MoCp2Cl2 adsorbed on Mo(110) precovered with 24.0 B per nm², 1.75 nm² cell; optB88-vdW//rev-vdW-DF2 (remark: the same calculation in rev-vdW-DF2 missed its lab check on clean surfaces; an adsorbed state may be short-lived; it may split as it lands; the search may have missed a lower arrangement of the layer; the clean surface was searched harder than the layer; it binds differently on the clean surface); change in adsorption energy from the clean surface (positive if weaker) 0.96 eV
AlH3(N(CH3)3) adsorbed on Al-terminated θ-CuAl2(001) precovered with 2.2 Me-amd per nm², 1.83 nm² cell, Me-amd: N,N'-dimethylacetamidinate; rev-vdW-DF2 (remark: this method missed its lab check on clean surfaces; the layer has a lower arrangement that the search missed; the clean surface's cell may differ in width); change in adsorption energy from the clean surface (positive if weaker) 0.60 eV
SiH2I2 on Si-terminated PtSi(011) (cell axes b < a < c) pre-covered with 10.1 F/nm², lateral cell area: 1.58 nm²; r²SCAN+rVV10//rev-vdW-DF2 (remark: the same calculation in rev-vdW-DF2 missed its lab check on clean surfaces; the surface itself rearranges; the layer rearranges into a lower form than its reference; an adsorbed state may be short-lived; it may split as it lands; the layer has a lower arrangement that the search missed; may include a further rebuilding of the surface; it binds differently on the clean surface); change in adsorption energy from the clean surface (positive if weaker) 0.17 eV
MoH2Cp2 adsorbed on Si-terminated tetragonal MoSi2(112) precovered with 6.1 Cl per nm², lateral cell area: 1.65 nm²; rev-vdW-DF2 (remark: this method missed its lab check on clean surfaces; the surface itself rearranges; includes a transfer of charge that depends on the cell, and is probably overstated; an adsorbed state may be short-lived; the search may have missed a lower arrangement of the layer; may include a further rebuilding of the surface; it binds differently on the clean surface); change in adsorption energy from the clean surface (positive if weaker) 0.44 eV
CH2OH* on p-cymene-precovered Ru(10-15) (0.6 cymene/nm²), 1.69 nm² cell, cymene: p-cymene; RPBE//rev-vdW-DF2 (remark: the same calculation in rev-vdW-DF2 missed its lab check on clean surfaces; the search may have missed a lower arrangement of the layer; the clean surface's cell may differ in width); change in adsorption energy from the clean surface (positive if weaker) 0.11 eV
NO adsorbed on the (111) face of iridium already covered with 1.9 cyclopentadienyl ligands per square nanometer, lateral cell area: 1.61 nm²; optB88-vdW//rev-vdW-DF2 (remark: the same calculation in rev-vdW-DF2 missed its lab check on clean surfaces; the layer has a lower arrangement that the search missed; the clean surface's cell may differ in width); change in adsorption energy from the clean surface (positive if weaker) -0.07 eV
Co(iPr-dad)2 adsorbed on Co/Si-terminated CoSi(100) precovered with 10.2 H per nm², 1.56 nm² cell, iPr-dad: 1,4-diisopropyl-1,4-diazabutadiene; r²SCAN+rVV10//rev-vdW-DF2 (remark: the same calculation in rev-vdW-DF2 missed its lab check on clean surfaces; the energy of spin polarization is rev-vdW-DF2's; the slab's lower magnetic state isn't used; it binds differently on the clean surface); change in adsorption energy from the clean surface (positive if weaker) 1.18 eV
SiH3Cl on NiSi(111) (Ni/Si termination) precovered by N,N′-dimethylacetamidinate at 1.9 per nm², 1.54 nm² cell, Me-amd: N,N'-dimethylacetamidinate; rev-vdW-DF2 (remark: this method missed its lab check on clean surfaces; an adsorbed state may be short-lived; the search may have missed a lower arrangement of the layer; the clean surface's cell may differ in width); change in adsorption energy from the clean surface (positive if weaker) -0.14 eV